[B2GP-PLYP-D3(BJ)//ωB97X-D3(BJ)] e + NbF3Cl2 → F + NbF2Cl2+ + 2e (dissociative ionization, gas phase) (remark: not checked against measurements): thermochemical threshold energy at 0 K = 12.84 eV